First-principles data

1. β-SiC, Fe atom occupying a Si lattice site (Fe_Si), 3C polytype, charge 0, spin 2, about C3v symmetry, nucleus: Si with 4 C at 1.88 to 1.90 Å, 3.09 Å from the atom with the most spin, mean of 3 alike: hybrid DFT (HSE06) (remark: may be spin-contaminated) ∫(ρ↑ − ρ↓) dV over the atom's Voronoi cell 0.014 electrons, PAW-sphere s spin population of the atom 0.004 electrons, p-orbital spin population in the atom's PAW sphere 0.008 electrons, integrated d spin density inside the atomic PAW sphere -0.002 electrons
2. monoclinic HfO₂, Nb–Y defect pair (Nb_Hf–Y_Hf), charge -1, spin 1/2, about C1 symmetry, nucleus: Nb with 7 O at 2.00 to 2.26 Å, part of the defect and with the most spin: hybrid DFT (HSE06) ∫(ρ↑ − ρ↓) dV over the atom's Voronoi cell 0.766 electrons, PAW-sphere s spin population of the atom 0.005 electrons, p-orbital spin population in the atom's PAW sphere 0.007 electrons, integrated d spin density inside the atomic PAW sphere 0.749 electrons
3. diamond cubic Si in Fd3̄m, Au–Mn defect pair (Au_Si–Mnᵢ), charge +1, spin 3/2, about C3v symmetry, nucleus: Si with 4 Si at 2.34 to 2.42 Å and 1 Mn at 2.51 Å, 2.51 Å from the atom with the most spin, mean of 3 alike: hybrid DFT (HSE06) (remark: may be spin-contaminated; sensitive to the k-mesh) ∫(ρ↑ − ρ↓) dV over the atom's Voronoi cell 0.042 electrons, PAW-sphere s spin population of the atom -0.001 electrons, p-orbital spin population in the atom's PAW sphere 0.011 electrons, integrated d spin density inside the atomic PAW sphere 0.003 electrons
4. rutile SnO₂ in P4₂/mnm, Bi atom occupying a Sn lattice site (Bi_Sn), charge 0, spin 1/2, about D2h symmetry, nucleus: Sn with 6 O at 2.06 to 2.07 Å, 4.75 Å from the atom with the most spin, mean of 4 alike: PBEsol on HSE06 geometries ∫(ρ↑ − ρ↓) dV over the atom's Voronoi cell 0.001 electrons